Si(110) surface with all other surface sites capped by H, reaction SiH2Cl* + H* → SiH2* + HCl(g) (elimination from an adsorbed fragment; the group's Cl leaves with the other site's H) at two bonded surface atoms (Ge-SiH2Cl and Ge-H), 1.25 nm² surface cell | rev-vdW-DF2//r²SCAN+rVV10 (remark: not checked against measurements) | ΔE_rxn (separated products, best site found): 2.26 eV
methylated a-SiO₂ representing SiOCH, with surface densities of 2.8 nm⁻² for Si-CH₃ and 1.4 nm⁻² for OH, reaction O-H* + SiCl4 → O-SiCl3* + HCl, 1.45 nm² supercell | ωB97M-V//r²SCAN+rVV10 (remark: not checked against measurements; one patch of a glass that a learned potential made; the slab may have a lower form) | energy change of reaction from isolated reactants to adsorbed products: -0.84 eV | E(separated products) − E(separated reactants): -0.58 eV | gaseous product desorption energy: 0.26 eV
reaction Mo(EtCp)2* → Mo(cyclo[C(CH2CH2)CHCHCHCH])(EtCp)* + H* on Mo(110) | rev-vdW-DF2 (remark: this method puts whole depositions too far uphill) | ΔE_rxn (species adsorbed separately): -0.44 eV
Al-terminated Al₃Ti(110): AlH₂(CH₃CH(CH₃)O)* -> AlH(CH₃CH(CH₃)O)* + H* | RPBE//rev-vdW-DF2 (remark: this method puts whole depositions too far uphill) | ΔE_rxn (species adsorbed separately): 0.11 eV
non-crystalline Al₂O₃ with 7.2 surface OH groups per square nanometer, reaction O-H* + MoO2Cl2 → O-MoO2Cl* + HCl at a full inhibitor layer of butyltrihydroxysilane (bound by Si(nBu)(OH)3 + OH* → SiC4H11O3* + H2O; 3.6 per nm²), less one molecule per cell,, 1.11 nm² supercell | ωB97M-V//r²SCAN+rVV10 (remark: not checked against measurements; one patch of a glass that a learned potential made; the slab has a lower form) | energy change of reaction from isolated reactants to adsorbed products: -1.00 eV
pristine W(110), reaction HfCp(NMe2)3 → C11H22HfN3* + H* (by C-H scission; HfCp(NMe2)3 = (cyclopentadienyl)tris(dimethylamido)hafnium) at a full inhibitor layer of methanesulfonic acid (bound by MeSO3H → CH3SO3* + ½ H2; 6.1 per nm²), 1.48 nm² supercell | rev-vdW-DF2//r²SCAN+rVV10 (remark: not checked against measurements; a product has no bond to the surface, and might desorb; includes a rearrangement of the surface; the inhibitors move aside, over an unknown barrier) | energy change of reaction from isolated reactants to adsorbed products: -0.13 eV
surface reaction CH₃C(CH₂)CH₃_ads → CH₃C(CH₂)CH₂_ads + H_ads on TiN(100), N/Ti termination | RPBE//rev-vdW-DF2 (remark: not checked against measurements) | ΔE_rxn (species adsorbed separately): 0.58 eV
BPSG with an atomic ratio B:P:Si = 3:2:14 (modeled as Si₂₈B₆P₄O₇₅), reaction Si-O + HF → Si-F + H-O of one molecule with one Si-O bond, single site chosen for a low-energy product: bond length 1.61 Å, Si under attack bound to 4 O, departing O bound to 1 B and 1 Si with a bond angle of 130° | r²SCAN on r²SCAN+rVV10 geometries (remark: the same calculation in r2SCAN+rVV10 missed its lab check on reaction energies; the glass is a bond-switching model) | E(product) − E(empty glass) − E(free molecule): -0.62 eV
SiH₂OC(CF₃)(CHC(CF₃)(O))_ad → hfac_ad + SiH₂_ad at the iridium (211) surface, hfac: hexafluoroacetylacetonate | RPBE//rev-vdW-DF2 (remark: not checked against measurements; a pose with a barely broken bond is lower) | ΔE_rxn (species adsorbed separately): -0.45 eV
CH₃CCH(ads) → CH₃CC(ads) + H(ads) on the Cu(111) surface | RPBE//rev-vdW-DF2 (remark: not checked against measurements) | ΔE_rxn (species adsorbed separately): 0.37 eV
dissociation step *CCO → *CO + *C on the (0001) facet of Ru | optB88-vdW//rev-vdW-DF2 (remark: not checked against measurements) | ΔE_rxn (species adsorbed separately): -0.62 eV
reaction Ti(N(CH3)2)2Cl* + AlH3Cl* → TiH(N(CH3)2)2Cl* + AlH2Cl* on Al-terminated γ-TiAl(110) | rev-vdW-DF2 (remark: this method puts whole depositions too far uphill; a bond is so stretched that an adsorbate may be little more than its pieces) | ΔE_rxn (species adsorbed separately): -0.21 eV
non-crystalline HfO₂ with 6.7 surface OH groups per square nanometer, reaction O-H* + Ru(EtCp)2 → O-Ru(EtCp)* + EtCpH (Ru(EtCp)2 = bis(ethylcyclopentadienyl)ruthenium) at a full inhibitor layer of (dimethylamino)trimethylsilane (bound by SiMe3(NMe2) + H* → SiC3H9* + C2H7N; 2.5 per nm²), less one molecule per cell,, 1.19 nm² supercell | HSE06-D3(BJ)//r²SCAN+rVV10 (remark: not checked against measurements; one patch of a glass that a learned potential made) | energy change of reaction from isolated reactants to adsorbed products: 0.91 eV | E(separated products) − E(separated reactants): 1.31 eV
amorphous Si3N4 with 4.3 NH2 and 4.3 NH per nm², reaction N-H* + MoO2Cl2 → N-MoO2Cl* + HCl at a full inhibitor layer of benzotriazole (bound by benzotriazole + NH2* → C6H4N3* + NH3; 3.4 per nm²), 1.16 nm² cell | ωB97M-V//r²SCAN+rVV10 (remark: not checked against measurements; its edge-sharing tetrahedra may be unusually reactive; one patch of a glass that a learned potential made; other bonds change too; the slab has a lower form) | E(separated products) − E(separated reactants): 0.40 eV
the reaction SiH2OC(CH3)(CHC(CH3)(O))* → SiHOC(CH3)(CHC(CH3)(O))* + H* on Si-terminated PtSi(011) (axes b < a < c) | optB88-vdW//rev-vdW-DF2 (remark: not checked against measurements) | ΔE_rxn (species adsorbed separately): -0.48 eV
the reaction SiCH3* + H* → CH4* + Si* on Si-terminated ZrSi2(021) (axes c < a < b) | optB88-vdW//rev-vdW-DF2 (remark: not checked against measurements) | ΔE_rxn (species adsorbed separately): 0.49 eV
adsorbate-free Ge(001)-(2×1), reaction C (adatom) + Ge (top layer) → C (top layer) + Ge (adatom) (an adatom's exchange into the top layer), 2.56 nm² surface cell | r²SCAN+rVV10 (remark: not checked against measurements) | energy of the products relative to the reactants: -0.79 eV
(2×1) reconstruction of clean Si(001), reaction SbH3(g) → SbH2* + H* (dissociative adsorption) at facing atoms of two dimer rows (bare Si and bare Si), 2.36 nm² supercell | HSE06-D3(BJ)//r²SCAN+rVV10 (remark: not checked against measurements; a state with two lone dangling bonds may have a lower, spin-polarized form) | reaction energy ΔE (separated reactants → product): -2.55 eV
surface reaction PH₂* → PH* + H* on the Ni-terminated δ-Ni₂Si(100) surface (axes b < a < c) | rev-vdW-DF2 (remark: not checked against measurements) | ΔE_rxn (species adsorbed separately): 0.12 eV
clean (10-10) facet of AlN, etch step COF2(g) → COF (on 1 Al and 1 N) + F (on 1 Al) (COF2 breaking its C-F bond), 0.93 nm² surface cell | RPBE//r²SCAN+rVV10 (remark: not checked against measurements) | product energy relative to the separated reactants: -4.14 eV
the reaction SiCl3* → SiCl2* + Cl* on Sc/Si-terminated ScSi(010) (axes c < a < b) | optB88-vdW//rev-vdW-DF2 (remark: not checked against measurements; the program warned about an electronic state) | ΔE_rxn (species adsorbed separately): -1.31 eV
reaction Mo((CH3)3CN)2(N(CH3)2)2* → Mo((CH3)3CN)2(CH3NCH2)(N(CH3)2)* + H* on Mo/N-terminated β-Mo2N(001) | RPBE//rev-vdW-DF2 (remark: this method puts whole depositions too far uphill; the program warned about an electronic state) | ΔE_rxn (species adsorbed separately): 0.10 eV
the reaction CH3CHCH2* → CH3CHCH* + H* on N-terminated ε-TaN(10-11) | rev-vdW-DF2 (remark: not checked against measurements) | ΔE_rxn (species adsorbed separately): -0.53 eV
unrelaxed (coherent) Si₀.₇₅Ge₀.₂₅(001)-(2×1) layer with the in-plane lattice of Si, −1.0% strain, H-terminated surface, reaction H* + H* → H2(g) (recombinative desorption) at the two atoms of one dimer (Si-H and Ge-H), 2.36 nm² surface cell | rev-vdW-DF2//r²SCAN+rVV10 (remark: not checked against measurements; one random arrangement of the alloy; other bonds change too; the surface rearranged as it relaxed) | reaction energy to the separated products: 1.46 eV | reaction energy to the adsorbed products, before desorption: 1.40 eV | ΔE_des of the gaseous product: 0.06 eV
reaction HCl* + O* → OH* + Cl* on Mo/Si-terminated tetragonal MoSi2(110) | RPBE//rev-vdW-DF2 (remark: not checked against measurements) | ΔE_rxn (species adsorbed separately): -0.82 eV
non-crystalline Ta₂O₅ with 4.7 surface OH groups per square nanometer, reaction O-H* + Hf(NMe2)4 → O-Hf(NMe2)3* + HNMe2 (Hf(NMe2)4 = tetrakis(dimethylamido)hafnium) at a full inhibitor layer of acetylacetone (enol) (bound by Hacac + OH* → C5H7O2* + H2O; 3.1 per nm²), 1.27 nm² supercell | r²SCAN+rVV10 (remark: not checked against measurements; one patch of a glass that a learned potential made; the slab has a lower form) | energy change of reaction from isolated reactants to adsorbed products: -1.38 eV
reaction Ti(N(CH3)2)3(Cp)* → Ti(N(CH3)2)2(Cp)* + N(CH3)2* on Si-terminated C49-TiSi2(021) (axes a < c < b) | rev-vdW-DF2 (remark: this method puts whole depositions too far uphill) | ΔE_rxn (species adsorbed separately): -1.57 eV
surface reaction Al(acac)Cl(ads) → AlCl(ads) + acac(ads) on the Al/Ni termination of NiAl(110), acac: acetylacetonate | r²SCAN+rVV10//rev-vdW-DF2 (remark: this method puts whole depositions too far uphill) | ΔE_rxn (species adsorbed separately): 1.10 eV
surface reaction CH₃C(CH)NCCH_ads → CH₃C(C)NCCH_ads + H_ads on CoSi(100), Co/Si termination | r²SCAN+rVV10//rev-vdW-DF2 (remark: not checked against measurements; the slab's lower magnetic state isn't used) | ΔE_rxn (species adsorbed separately): 0.51 eV
the reaction MoI4* + Si* → MoI3* + SiI* on Si-terminated Mo3Si(110) | RPBE//rev-vdW-DF2 (remark: this method puts whole depositions too far uphill) | ΔE_rxn (species adsorbed separately): -0.67 eV
dissociation of TiCl₃* into TiCl₂* and Cl* on the Si-terminated TiSi(210) surface (lattice parameters b < c < a) | r²SCAN+rVV10//rev-vdW-DF2 (remark: this method puts whole depositions too far uphill) | ΔE_rxn (species adsorbed separately): 0.50 eV
the reaction AlHI* → AlH* + I* on Al/Ir-terminated IrAl(110) | r²SCAN+rVV10//rev-vdW-DF2 (remark: this method puts whole depositions too far uphill; a bond is so stretched that an adsorbate may be little more than its pieces) | ΔE_rxn (species adsorbed separately): 0.24 eV